First-principles data

optB86b-vdW run on stack of MoS2, MoS2 and WS2 (bottom to top) in AbA BcB AbA stacking, registry given bottom first, anions in caps, strained to a shared lattice constant a (remark: not checked against measurements) finished: lattice constant = 3.164 Å, interlayer binding energy (per interface) = 25.19 meV/Å², electrostatic potential step (vacuum above minus below) = 33.9 mV, out-of-plane 2D polarization (positive upward) = 0.300 pC/m
HSE06-D3(BJ)//r2SCAN+rVV10 run on a-SiO₂ (4.1 OH/nm²), MoO2Cl2 adsorbed on a full inhibitor layer of 1,3-diisopropylimidazol-2-ylidene (bound by IiPr + H* → C9H17N2*; 0.7 per nm²), supercell area of 1.45 nm² (remark: not checked against measurements; one patch of a glass that a learned potential made; the slab has a lower form) finished: molecular adsorption energy (negative if bound) = -1.65 eV
scalar-relativistic PBE0 run on an isolated pair of neutral Fe and Pt atoms, lowest electronic state found, relative to the separate atoms (remark: not checked against measurements; lacks spin-orbit coupling, which matters here) finished: interaction energy (1 Å apart) = 145.0 eV, interaction energy (1.1 Å apart) = 87.97 eV, interaction energy (1.2 Å apart) = 53.77 eV, interaction energy (1.3 Å apart) = 32.92 eV, interaction energy (1.4 Å apart) = 19.80 eV, interaction energy (1.5 Å apart) = 11.10 eV
r²SCAN run on layered hexagonal phase of AlN containing magnesium at 16.7% and tantalum at 8.33% of the cation sites, constrained to stay flat, on a wurtzite-phase (0001) template at -2% epitaxial strain, single quasirandom Al₃₆Mg₈Ta₄N₄₈ supercell (remark: not checked against measurements) finished: lattice constant a = 3.120 Å, lattice constant c = 4.575 Å
harmonic transition-state theory on optB88-vdW//rev-vdW-DF2 run on dissociation of adsorbed CH₃CHCHC into CH₂CHCHC* and H* on Si-terminated t-WSi₂(112) (tetragonal) (remark: the same calculation in rev-vdW-DF2 missed its lab check on barriers) finished: log10 of the forward rate constant in s⁻¹ (200 °C) = 2.1, log10 of the forward rate constant in s⁻¹ (300 °C) = 4.0, log10 of the forward rate constant in s⁻¹ (400 °C) = 5.4
HSE06 + Boltzmann transport with a constant relaxation time run on half-Heusler AuMgSn, r2SCAN-optimized geometry (remark: the same calculation in r2SCAN missed its lab check on Hall coefficients for a constant mean free path) finished: ordinary weak-field Hall coefficient at 295 K (negative if electron-like) = 2.57 ×10⁻¹⁰ m³/C
HISS run on 4H-silicon carbide, substitutional platinum impurity at the silicon site, h configuration on the Si sublattice, M(q = +1) = 1 μ_B, M(q = 0) = 2 μ_B (remark: the spin is unsure; from an extrapolated curve; such barriers missed their lab check, and real ones can be far lower) finished: classical capture barrier from the configuration-coordinate curves (hole capture at charge 0) = 0.90 eV
rev-vdW-DF2 run on pristine (111) facet of Ag, ordered monolayer of the thiol C2H6S (R-SH → RS* + ½ H2, R = ethyl), 5.56 molecules/nm², 2 per cell (remark: without the metal adatoms that real thiolates bind) finished: mean number of bonds to the surface = 2.5 per molecule, mean bond length from the molecule's S to the surface's Ag = 2.63 Å
r²SCAN run on cobalt aluminide (CoAl) [Pm-3m, no. 221], stretched along [111], otherwise unconstrained (remark: run without spin, though a magnetic state lies lower at the highest stress) finished: stiffness of the softest long-wavelength acoustic wave (at 20% tensile strain) = 20.2 GPa
RPBE run on Σ33 (441)[1-10] STGB in CsCl-type RhAl (remark: not checked against measurements) finished: work of separation = 2.30 J/m²
PBEsol ΔSCF on r2SCAN geometries run on β-Si3N4 [P63/m], Si on N's site next to interstitial O, charge -1, on the N site with 3 Si at 1.73 to 1.74 Å, atom: O with 2 Si at 1.64 to 1.81 Å, part of the defect (remark: such values missed their lab check) finished: core-level O 1s binding-energy shift (relative to O on N's site at charge +1) = -4.57 eV
r2SCAN ΔSCF on r2SCAN+rVV10 geometries run on pristine platinum (111) substrate, O atom (in C9H9O3Ru; bonded to C; O-C 1.17 Å; one of 2 alike) of the adsorbed product of the step Ru(dmbd)(CO)3 → C9H9O3Ru* + H* (Ru(dmbd)(CO)3 dissociates at a C-H bond of one of the diene's methyls; dmbd = 2,3-dimethylbutadiene), 0.94 nm⁻² coverage (remark: its lab check passed, but had no case like this; the program warned about the relaxation's electronic state; the product may have lower forms) finished: core-level O 1s binding energy (from the Fermi level, calibrated to one measured line) = 531.14 eV
PBEsol run on Mo [Im-3m], Li on Mo's site (remark: this method missed its lab check) finished: isotropic principal value of the elastic dipole (positive if it expands the crystal) = -5.0 eV
LAK on r2SCAN geometries run on amorphous oxide with a metal composition of In:Ga:Zn = 3:2:1, O atom (bonded to 3 Ga at 1.85 to 1.87 Å), quenched sample no. 1, free of defects (remark: such values missed their lab check; a learned potential made the glass) finished: quadrupole coupling C_Q of ¹⁷O = 4.36 MHz
PBEsol run on SrPd4B [Pnma], r2SCAN structure, axes b < a < c finished: product ρλ of resistivity and mean free path (constant mean free path, along a) = 15.6 ×10⁻¹⁶ Ω m², product ρλ of resistivity and mean free path (constant mean free path, along b) = 27.9 ×10⁻¹⁶ Ω m², product ρλ of resistivity and mean free path (constant mean free path, along c) = 40.5 ×10⁻¹⁶ Ω m², product ρλ of resistivity and mean free path (constant mean free path, from the conductivity's mean over directions) = 24.1 ×10⁻¹⁶ Ω m²
PBE0-D3(BJ)//ωB97X-D3(BJ) run on gaseous Zn(Me-amd), name: (N,N'-dimethylacetamidinato)zinc (remark: not checked against measurements) finished: vertical ionization energy = 6.78 eV, adiabatic ionization energy = 6.56 eV, vertical electron affinity = 0.52 eV, adiabatic electron affinity (the anion is rearranged) = 1.28 eV, anion vertical detachment energy (the anion is rearranged) = 2.34 eV
HSE06 ΔSCF on r2SCAN+rVV10 geometries run on amorphous Al2O3 with 7.2 OH per nm², surface O atom (bonded to H and 2 Al; donating an H bond to O; 2.5 Å below the adsorbate-free surface's top heavy atom) beside intact adsorbed Hf(OMe)4, coverage 0.90 per nm² (remark: its lab check passed, but had no case like this; one small patch, and a learned potential made the glass; the surface is metastable, as it has a lower form; partly dissociated, with a bond stretched by over 18%; a bond of the surface opens) finished: core-level O 1s binding energy (from the vacuum level of the adsorbate-free surface, calibrated to one measured line) = 537.64 eV, core-level O 1s binding-energy shift (relative to the substrate's own line) = 1.64 eV
HSE06 (relaxed in HSE06) run on (O₂)_i in a-GaZnO (Ga:Zn = 5:1), site next to a void, relaxing at q = 0 to triplet O₂ with no O–metal bonds, Fermi level at the CBM, referenced to gas-phase O₂ (remark: a learned potential made the glass; not checked against measurements, and a related check on crystals missed; without dispersion; one site in one model) finished: formation energy (charge 0) = 0.95 eV, formation energy (charge -1) = -0.36 eV, formation energy (charge -2) = -1.23 eV
CCSD(T)//ωB97X-D3(BJ) run on the gas-phase dissociative ionization e⁻ + POBr3 → PBr3 + O⁺ + 2 e⁻ (remark: not checked against measurements) finished: thermochemical threshold energy at 0 K = 18.58 eV
r²SCAN run on amorphous In-Ga oxide (In:Ga = 1:1), O atom (bonded to 3 In and 1 Ga; 2.73 Å from the defect) at an O vacancy (charge 0; the missing O was bonded to 1 In and 2 Ga; nearest metals Ga at 1.4 Å, Ga at 1.6 Å, In at 2.6 Å, In at 3.8 Å and In at 3.9 Å) (remark: not checked against measurements; a learned potential made the glass; with the core hole its sign may differ) finished: initial-state O 1s binding-energy shift (relative to its element's mean in the defect-free film) = 0.17 eV, initial-state O 1s binding-energy shift (relative to the same atom without the defect) = 0.16 eV
r2SCAN+rVV10//rev-vdW-DF2 run on the reaction Ru(CH3NC(CH3)NCH2)(Me-amd)* → Ru(Me-amd)* + CH3NC(CH3)NCH2* on Ru(0001), Me-amd: N,N'-dimethylacetamidinate (remark: the same calculation in rev-vdW-DF2 missed its lab check) finished: activation barrier from the adsorbed reactant = 1.02 eV
B2GP-PLYP-D3(BJ)//ωB97X-D3(BJ) run on gas-phase ion-pair formation e⁻ + 1,3-C4H6 → CH2CHCCH2⁺ + H⁻ + e⁻, parent molecule: 1,3-butadiene (remark: not checked against measurements) finished: thermochemical threshold energy at 0 K = 11.12 eV
ωB97X-D3(BJ) run on gaseous Te2⁺, doublet, cation of: ditellurium finished: zero-point energy = 0.017 eV, harmonic wavenumber = 267 cm-1
scalar-relativistic ωB97M-V run on isolated Mn⁰–Sb⁰ atom pair, zero of energy at infinitely separated atoms, lowest electronic state obtained (remark: not checked against measurements) finished: interaction energy (1.3 Å apart) = 47.27 eV, interaction energy (1.4 Å apart) = 31.09 eV, interaction energy (1.5 Å apart) = 20.52 eV, interaction energy (1.6 Å apart) = 13.44 eV, interaction energy (1.8 Å apart) = 5.238 eV, interaction energy (2 Å apart) = 1.606 eV
ωB97M-V//ωB97X-D3(BJ) run on gaseous Mo(CO), name: carbonylmolybdenum finished: change in the cation's energy on relaxing from the neutral's geometry = -0.47 eV
PBEsol at r2SCAN's lattice run on tetragonal rutile stannic oxide, substitutional carbon impurity at the oxygen site, charge +2, C1 symmetry, local vibrational mode: the 3rd highest of 3, mainly a stretch of Sn-C (remark: its lab check passed, but had no case like this; may lie within the host's longitudinal optical band) finished: harmonic wavenumber = 764 cm-1
r²SCAN run on amorphous oxide with a metal composition of In:Ga:Zn = 5:1:6, Zn atom (bonded to 5 O; 3.98 Å from the defect) at an O vacancy (charge 0; the missing O was bonded to 1 In, 1 Ga and 2 Zn; nearest metals Ga at 1.5 Å, In at 2.0 Å, Zn at 2.1 Å, Zn at 2.8 Å and Zn at 2.9 Å) (remark: not checked against measurements; a learned potential made the glass; with the core hole its sign may differ) finished: initial-state Zn 1s binding-energy shift (relative to its element's mean in the defect-free film) = -0.16 eV, initial-state Zn 1s binding-energy shift (relative to the same atom without the defect) = -0.46 eV
PBE0-D3(BJ) run on gaseous [Ga(NMe2)3]2 finished: dipole moment = 0.77 D, HOMO energy = -5.46 eV, theoretical HOMO-LUMO gap = 5.14 eV, zero-point energy = 1299.5 kJ/mol, standard entropy at 298 K = 789 J/(mol K), harmonic wavenumber of the strongest infrared band = 2936 cm-1
r2SCAN ΔSCF on r2SCAN+rVV10 geometries run on hydroxylated m-HfO₂(-111) slab with 2.3 singly coordinated and 2.3 bridge-bonded OH groups per nm² of surface, C atom (bonded to 2 H and 2 C) of intact adsorbed Si(nPr)Cl3, 0.76 nm⁻² coverage (remark: not checked against measurements; at best metastable, as a reacted form is lower) finished: core-level C 1s binding-energy shift (relative to C bonded to 2 H and 2 C in gaseous Si(nPr)Cl3) = -0.99 eV, initial-state part of the C 1s shift (relative to C bonded to 2 H and 2 C in gaseous Si(nPr)Cl3) = -0.12 eV, final-state (screening) part of the C 1s shift (relative to C bonded to 2 H and 2 C in gaseous Si(nPr)Cl3) = -0.87 eV
ωB97M-V/SMD//B3LYP-D4 run on oxidation of the Ge–H bond in the Ge cluster model Ge(GeH₃)F₂-H by peracetic acid in aqueous solution, one-step oxidation, [etchant] = 1 M, 3 extra explicit H2O (remark: this method missed its lab check) finished: electronic energy of the reactant complex relative to the separated reactants = -31.8 kJ/mol, electronic energy of the product complex relative to the separated reactants = -431.1 kJ/mol
r²SCAN run on monoclinic zirconium oxide [P2₁/c, no. 14], substitutional nitrogen impurity at the oxygen site paired with a hydrogen interstitial defect, lowest-energy configuration for each charge state (remark: the pair may not be bound; not checked against measurements) finished: lowest principal value of the elastic dipole (positive if it expands the crystal) (charge -2, Fermi level at the valence band top) = 0.0 eV, middle principal value of the elastic dipole (positive if it expands the crystal) (charge -2, Fermi level at the valence band top) = 5.6 eV, highest principal value of the elastic dipole (positive if it expands the crystal) (charge -2, Fermi level at the valence band top) = 14.8 eV
r2SCAN on r2SCAN+rVV10 geometries run on clean (010)-oriented NiSi surface (Pnma convention, b shorter than a and c), surface Si atom (bonded to 4 Ni and Si, and to F of the adsorbate; 0.1 Å above the adsorbate-free surface's top heavy atom; one of 2 alike) beside intact adsorbed MoF6, 0.89 nm⁻² coverage (remark: the thin slab distorts; the surface is metastable, as it has a lower form; partly dissociated, with a bond stretched by over 18%; at best metastable, as a reacted form is lower) finished: Bader charge of Si (ground state) = 0.95 e, Bader charge of Si (with the core hole, counting its charge) = 0.30 e